Computed values

the ordered TiSe$_{0.5}$S$_{0.5}$(100) surface (Imm2, No. 44) (5.0 Å film) was studied in DFT-r2SCAN (remark: doubtful: it includes the strain energy of another functional's geometry), where its E$_{surf}$ equals 1.27 J/m2. the CdZn$_{4}$S$_{3}$Te$_{2}$(11$\bar{2}$0) surface (R3m, No. 160) (6.2 Å film) was studied in PET-MAD-S 1.6 (machine-learned potential), where its E$_{surf}$ equals 0.35 J/m2. Within PET-OMat-S (machine-learned potential), the intermetallic CoCu$_{3}$Al$_{2}$(11$\bar{2}$0) surface (R$\bar{3}$m, No. 166) (5.8 Å film) is found to have an E$_{surf}$ of 1.13 J/m2. the Cd$_{2}$PCl(11$\bar{2}$0) surface (R3m, No. 160) (10.8 Å film) was studied in WC (remark: doubtful: it includes the strain energy of another functional's geometry), where its E$_{surf}$ equals 0.30 J/m2. Within DFT-PBEsol, the (010) surface of SiO2 (Cc) (13.1 Å film) is found to have an E$_{surf}$ of 1.86 J/m2. Measurements on SiO2 (amorphous) find a mean surface energy of 0.259 J/m² (296 K, surface in air, HF solution calorimetry). The (11$\bar{2}$0) facet of NaBeAs (sodium beryllium arsenide) (P6$_{3}$/mmc, No. 194) (5.7 Å film) was studied in DFT-PBEsol, where its E$_{surf}$ equals 0.95 J/m2. Within DFT-PBEsol, the (001) surface of BaS2 (Cmcm) (15.0 Å film) is found to have an E$_{surf}$ of 0.38 J/m2. the Bi$_{4}$Te$_{2}$Se(11$\bar{2}$0) surface (R$\bar{3}$m, No. 166) (4.4 Å film) was studied in DFT-PBEsol, where its E$_{surf}$ equals 0.37 J/m2.